DFT-PBEsol run on BiLuO4 in #14, (001) surface, 7.6 Å thick film finished: calculated lowest direct band-gap energy E_dir = 0.315 eV
DFT-HSE06 run on AlGeO3 in #162, (11-20) surface, 7.3 Å thick film finished: calculated lowest direct band-gap energy E_dir = 4.100 eV
HISS run on MoSnS3Se in #12, atomically thin sheet, layer count 1 (remark: doubtful) finished: calculated lowest direct band-gap energy E_dir = 0.901 eV
DFT-r2SCAN run on HfCu2Tl2S4 in #12, (010) surface, 7.4 Å thick film finished: calculated lowest direct band-gap energy E_dir = 1.767 eV